## TiRuIrAl (F-43m)
TASK results
harmonic mean of the directional hole effective masses: 0.174 m_0

## monoclinic Hf₃PTe₃ (P2₁/m), neutral Hf vacancy defect (Vac_Hf) (12-fold site), 28-atom cell, from the pure elements
hybrid DFT (HSE06) results
remark: doubtful: it includes the strain energy of another functional's geometry
defect formation energy: 3.14 eV

## BaTeSe2 (C2/c), (001) surface, 7.2 Å film
hybrid DFT (HSE06) results
calculated smallest direct gap: 1.256 eV

## AuCu I(101), 19.9 Å film
hybrid DFT (HSE06) results
D(E) averaged from about 0.2 eV below to about 0.2 eV above EF: 0.252 states/eV per atom

## trigonal La₃PdSn₃Ge₂ (lanthanum palladium tin germanide) (P31m), neutral Pd-on-Ge antisite defect (Pd_Ge), 27-atom cell
r2SCAN+D3(BJ)-ATM results
D(E) averaged from about 0.4 eV below to about 0.4 eV above EF: 0.506 states/eV per atom

## tetragonal Sr-Cu-Ga compound SrCu₄Ga₄(100) (I4/m), 8.3 Å film
HISS results
remark: doubtful
D(E) averaged from about 0.2 eV below to about 0.2 eV above EF: 0.190 states/eV per atom

## cubic Hf-Pd compound Hf₂Pd (Fd3̄m), neutral Hf vacancy defect (Vac_Hf) (6-fold site), 24-atom cell
DFT (PBEsol) results
D(E) averaged from about 0.4 eV below to about 0.4 eV above EF: 1.186 states/eV per atom

## Y3C2 (P-3m1), (11-20) surface, 7.2 Å film
PET-MAD-S 1.6 (machine-learned potential) results
surface energy σ: 1.51 J/m^2

## Re3SnS4Te4 (R3m), neutral S vacancy (next to 2 Re), 24-atom cell
DFT-LDA results
D(E) averaged from about 0.4 eV below to about 0.4 eV above EF: 0.445 states/eV per atom

## Mn4FePtNi4 (P4/m), (110) surface, 4.7 Å film
DFT (PBEsol) results
calculated band gap Eg: 0.00 eV

## orthorhombic CaRh₂B₂ (calcium rhodium boride) (Fddd)
PBEsol+DMFT results
calculated band gap Eg: 0.00 eV

## triclinic Mo₃Se₇TeTi (P1), Bi substituting for Se (Bi_Se) (site 3 of 7), 1 in 14
r2SCAN+D3(BJ) results
D(E) averaged from about 0.4 eV below to about 0.4 eV above EF: 0.501 states/eV per atom

## MnCr2TeO8 (Cmmm)
DFT (PBEsol) results
remark: not the ground state
lattice constant a: 6.327 Å
b-axis length: 6.386 Å
length of lattice vector c: 5.972 Å

## orthorhombic ScGe₂ (scandium germanide) (Cmcm), (001) facet, 3.8 Å film
BEEF-vdW results
remark: doubtful: it includes the strain energy of another functional's geometry
surface energy σ: 0.89 J/m^2

## tetragonal FeSi₂, Cu substituting for Fe (Cu_Fe), 1 in 8
PBEsol+SOC results
D(E) averaged from about 0.4 eV below to about 0.4 eV above EF: 0.399 states/eV per atom
total spin magnetic moment of the cell: 1.462 μB
largest local spin magnetic moment μ_spin: 0.296 μB
maximum absolute local orbital moment: 0.003 μB

## orthorhombic ClMnS₂Sb(010) (Pnma), 5.7 Å film
DFT (PBEsol) results
remark: not the ground state
net magnetic moment μ: 0.87 μB/atom

## cubic Zr₄Ru₇Ge₆ (zirconium ruthenium germanide) (Im3̄m)
hybrid DFT (HSE06) results
D(E) averaged from about 0.4 eV below to about 0.4 eV above EF: 0.218 states/eV per atom

## orthorhombic CaN₆ (calcium nitride) (Fddd), Se substituting for N (Se_N) (2-fold site), 1 in 36
DD-r2SCANH results
calculated largest energy gap near the Fermi level: 3.849 eV
calculated highest occupied to lowest unoccupied eigenvalue gap: 3.849 eV
total spin magnetic moment of the cell: 1 μB
largest local spin magnetic moment μ_spin: 0.381 μB

## Y-Ru-Co compound Y₂RuCo, (110) film, about 7 Å thick
DFT (PBEsol) results
D(E) averaged from about 0.2 eV below to about 0.2 eV above EF: 1.297 states/eV per atom
spin polarization near the Fermi level: -51.53 %
largest local spin magnetic moment μ_spin: 0.898 μB

## GaSb (gallium antimonide), B substituting for Ga (B_Ga), 1 in 16
DFT (r2SCAN) results
lattice constant a: 6.075 Å
mean dopant–neighbour distance over the 4 closest atoms: 2.356 Å
volumetric strain based on volume per atom: -2.727 %

## tetragonal Sc-Ti-Ni-Pd compound ScTiNi₅Pd (P4/mmm)
MACE-MPA-0 (machine-learned potential) results
atomic volume: 12.9 Å^3/atom

## V2CuGa (P21/m)
r2SCAN+SOC results
D(E) averaged from about 0.2 eV below to about 0.2 eV above EF: 0.549 states/eV per atom

## trirutile-type NiO₆Ta₂(001), 18.0 Å film
WC results
net magnetic moment μ: 0.22 μB/atom

## Ga6Al2AsSb7 (P3m1), neutral Ga-on-Al antisite (site 1 of 2), 48-atom cell, from the pure elements
r2SCAN+D3(BJ) results
remark: doubtful: it includes the strain energy of another functional's geometry
defect formation energy: 0.05 eV

## KCaSbI6 (P312), (11-20) surface, 3.9 Å film
hybrid DFT (HSE06) results
mean distance to the closest neighbouring atom: 2.962 Å
geometric slab thickness excluding atomic radii: 3.672 Å
min. internuclear distance: 2.820 Å

## trigonal Ge₈SiSn₃ (P3m1), As substituting for Si (As_Si), 1 in 4
DFT-LDA results
remark: doubtful
total spin magnetic moment of the cell: 0.490 μB
largest local spin magnetic moment μ_spin: 0.079 μB

## tetragonal Ba-Zn-Ga compound BaZn₂Ga₆ (P4/mmm), neutral Zn vacancy defect (Vac_Zn), 36-atom cell, from the pure elements
DFT (PBEsol) results
defect formation energy: 0.77 eV

## monoclinic Ag-Ga-Al compound AgGa₂Al₃(010) (C2/m), 13.0 Å film
PET-OMAD-S (machine-learned potential) results
surface energy σ: 0.87 J/m^2

## tetragonal NiHfAs₂ (nickel hafnium arsenide) (P4/nmm), (100) facet, 7.6 Å film
DFT (PBEsol) results
electron work function: 4.53 eV

## monoclinic Y₂HfZrN₄ (yttrium hafnium zirconium nitride) (P2/m), neutral Hf-on-Zr antisite defect (Hf_Zr), 64-atom cell
r2SCAN+SOC results
remark: doubtful
D(E) averaged from about 0.4 eV below to about 0.4 eV above EF: 0.261 states/eV per atom

## orthorhombic HNaSb₂Sr₃(100) (Immm), 7.1 Å film
DFT (r2SCAN) results
surface energy σ: 0.96 J/m^2

## TiAl2 (Cmmm), Sb substituting for Al (site 1 of 3), 1 in 24
HSE12s results
D(E) averaged from about 0.4 eV below to about 0.4 eV above EF: 0.337 states/eV per atom